Formula & Space group & Case & Theory & Remark & Result \\
\hline
alpha-Al2O3 & - & cadmium on the aluminum site (CdAl), net spin 2 μB at charge +1 and 1 μB at charge 0 & DD-r2SCAN + one-dimensional multiphonon theory with HSE06 coupling & such values missed their lab check badly, and real capture can be far faster & direct MPE hole capture cross section at 300 K (initial charge 0) 4.5e-16 cm² \\
amorphous indium gallium oxide with an atomic In:Ga ratio of 1:1 & - & O atom (neighbours Ga at 1.84 Å (which has 4 O), Ga at 1.88 Å (4 O), In at 2.08 Å (5 O); 3.06 Å from the defect) at interstitial H (charge -1; as H on metal; nearest metals In at 1.7 Å, In at 2.0 Å, Ga at 3.2 Å, Ga at 3.5 Å and In at 3.5 Å) & r2SCAN ΔSCF & not checked against measurements; a learned potential made the glass; usually not the lowest form at this charge; includes a lasting rearrangement of the glass; without the cell's charged background, about 0.2 eV higher per unit of positive charge & EB(O 1s) − ⟨EB(O 1s, defect-free film)⟩ 0.58 eV \\
In-Ga-Zn oxide (amorphous, 5:1:6 metal atomic ratio) & - & In atom (with a share of the trapped electrons; neighbours O at 2.14, 2.17, 2.19 and 2.46 Å; nearest metal Zn at 2.54 Å; 1.52 Å from the defect) at an O vacancy (charge 0; the missing O was bonded to 1 In and 3 Zn; nearest metals In at 1.5 Å, Zn at 1.5 Å, Zn at 2.4 Å, Zn at 2.9 Å and In at 3.5 Å) & LAK ΔSCF on r2SCAN geometries & not checked against measurements; a learned potential made the glass; it may ionize in a larger cell & EB(In 3d) − ⟨EB(In 3d, defect-free film)⟩ -0.54 eV \\
amorphous In-Ga-Zn oxide (In:Ga:Zn = 1:1:2) & - & O atom (neighbours Ga at 1.84 Å (which has 4 O), Zn at 1.94 Å (4 O), In at 2.06 Å (5 O); 2.62 Å from the defect) at an O vacancy (charge +1; the missing O was bonded to 1 In, 1 Ga and 2 Zn; nearest metals Zn at 2.2 Å, Ga at 2.3 Å, In at 2.5 Å, Zn at 2.7 Å and Zn at 2.9 Å) & r2SCAN & a learned potential made the glass; this form is never the stable one in HSE06 & atomic s spin population ρs in the PAW sphere 0.008 electrons; p-orbital spin population in the atom's PAW sphere 0.044 electrons \\
atomic fluorine (one atom) on a freestanding monolayer h-BN nanosheet with a single B-site vacancy & - & at the transition state for passing through & r2SCAN+rVV10 & - & computed occupied–unoccupied gap at the Brillouin-zone centre (71-atom periodic sheet) 2.62 eV \\
4H-SiC & P63mc & interstitial O & HSE06 & a lower state may be missing; the host's gap may be too narrow; this method missed its lab check & (0/-2) level relative to the valence band maximum 2.46 eV; (0/-2) level's depth below the conduction band minimum 0.68 eV \\
HfO2:(Gd,Nb) in the polar Pca2₁ phase, on 3.12% and 3.12% of cation sites respectively & - & stress-free, one quasi-random Hf30GdNbO64 cell & r2SCAN & not checked against measurements & BH 215 GPa; G_VRH 114 GPa \\
gas-phase ion-pair formation e⁻ + WOF4(NHMe2) → WOF3(NHMe2)⁺ + F⁻ + e⁻ & - & - & PBE0-D3(BJ)//ωB97X-D3(BJ) & not checked against measurements & thermochemical threshold Eth(0 K) 8.76 eV \\
isolated neutral Ne–Sn atom pair & - & lowest electronic state found, relative to the separate atoms & scalar-relativistic Hartree-Fock & not checked against measurements & interatomic potential energy U(r) at r = 0.2 Å 9135.8 eV; interatomic potential energy U(r) at r = 0.25 Å 5621.2 eV; interatomic potential energy U(r) at r = 0.3 Å 3704.3 eV; interatomic potential energy U(r) at r = 0.35 Å 2586.1 eV; interatomic potential energy U(r) at r = 0.4 Å 1861.9 eV; interatomic potential energy U(r) at r = 0.45 Å 1351.4 eV \\
an isolated pair of neutral Ca and Nb atoms & - & lowest electronic state found, spin-unrestricted & scalar-relativistic r2SCAN & - & number of excess majority-spin electrons at a distance of 0.25 Å 3; number of excess majority-spin electrons at a distance of 0.3 Å 5; number of excess majority-spin electrons at a distance of 0.35 Å 3; number of excess majority-spin electrons at a distance of 0.4 Å 3; number of excess majority-spin electrons at a distance of 0.45 Å 3; number of excess majority-spin electrons at a distance of 0.5 Å 1 \\
Si-doped SnO2 (P42/mnm, 3.12% of Sn sites substituted, 8.6×10²⁰ cm⁻³) & - & periodic array of neutral dopants, at the undoped r2SCAN lattice, no spin-orbit coupling & r2SCAN & not checked against measurements & free carriers per dopant in the host bands 0.00 \\
TaN & P-6m2 & free-standing [0001] NW (diameter 0.87 nm), 16 atoms per repeat, as Ta8N8 & r2SCAN & magnetic here, unlike the bulk, perhaps spuriously; another spin state competes & DOS at EF 0.182 states/(eV atom) \\
an isolated pair of neutral He and V atoms & - & lowest electronic state found, relative to the separate atoms & scalar-relativistic PBE0 & not checked against measurements & interatomic potential energy U(r) at r = 0.6 Å 75.46 eV; interatomic potential energy U(r) at r = 0.7 Å 47.49 eV; interatomic potential energy U(r) at r = 0.8 Å 30.60 eV; interatomic potential energy U(r) at r = 0.9 Å 19.73 eV; interatomic potential energy U(r) at r = 1 Å 12.62 eV; interatomic potential energy U(r) at r = 1.1 Å 7.981 eV \\
freestanding (100)-oriented Hf0.5Zr0.5O2 thin film 6 cation layers thick, cut from the ferroelectric orthorhombic Pca2_1 phase & - & polar axis c, Hf and Zr in alternate planes, 1×2 cell, bare, doped with 1 Si for Hf per 51 Å² cell, dopants in the second cation layer at the face with the lower vacuum level before doping & r2SCAN+rVV10 & not checked against measurements; the doped film is only metastable & energy to dissolve Si, consuming low cristobalite and producing monoclinic HfO2 0.231 eV per Si; vacuum-level shift on doping at the face where the level was initially higher minus that at the face where it was initially lower -0.07 eV \\
fcc Al Σ5(210)[001] symmetric tilt grain boundary with substitutional Bi & - & one Bi atom per 0.18 nm² of boundary, pulled along its normal at 0 K with the lateral lattice held, 32-site bicrystal 4.0 Å across at its narrowest with boundaries 15 Å apart & RPBE & not checked against measurements; usually a few % past an instability & ideal strength in tension, taken as the highest normal stress 4.9 GPa \\
amorphous indium zinc oxide with an atomic In:Zn ratio of 1:2 & - & In atom (with a share of the trapped electrons; neighbours O at 2.12, 2.13, 2.25, 2.40 and 2.57 Å; nearest metal Zn at 2.68 Å; 3.93 Å from the defect) at interstitial H (charge -1; as a hydroxyl; nearest metals Zn at 2.4 Å, In at 2.4 Å, In at 2.8 Å, Zn at 3.0 Å and In at 3.0 Å) & r2SCAN ΔSCF & not checked against measurements; a learned potential made the glass; it may ionize in a larger cell; metals trap two of the electrons, and in HSE06 such forms are almost never as stable as charge +1; without the cell's charged background, about 0.2 eV higher per unit of positive charge & EB(In 3d) − ⟨EB(In 3d, defect-free film)⟩ -0.21 eV \\